First-principles data

Crystal	Case	Theory	PKA kinetic energy at t = 7.97 fs [eV]	PKA kinetic energy at t = 10.77 fs [eV]	PKA kinetic energy at t = 16.46 fs [eV]	PKA kinetic energy at t = 25.35 fs [eV]	PKA kinetic energy at t = 35.04 fs [eV]	PKA kinetic energy at t = 54.29 fs [eV]
Sb<sub>2</sub>Te<sub>3</sub>	Te recoil, Bi2Te3-type, 6 Sb nearest neighbours, 140 atoms, 0 K, lattice fixed at r2SCAN+rVV10, PKA launched about 3° off [0001], 48° away from a bonded neighbour, passing 2.4 Å from the Sb atom lying 2.1 Å ahead, one run with an 10.9 eV PKA	r2SCAN molecular dynamics	10.67	10.48	9.93	8.61	6.87	4.21